At the rev-vdW-DF2 level, a bilayer of GaSe-type Ga2SSe (Se-Ga-Ga-S from the bottom) on H-MoTe2 sliding from AbA BccB to AbA CaaC stacking (sites lettered from the bottom, anions in capitals, strained to a common lattice) (remark: not checked against measurements; sensitive to the choice of valence shells) shows an interlayer binding energy (in AbA BccB stacking) of 19.23 meV/Å², a sliding barrier (out of AbA BccB stacking) of 20.07 meV per unit cell, a sliding barrier per area (out of AbA BccB stacking) of 1.785 meV/Å², a sliding barrier (out of AbA CaaC stacking) of 11.14 meV per unit cell and a peak interlayer shear stress (out of AbA BccB stacking) of 400 MPa.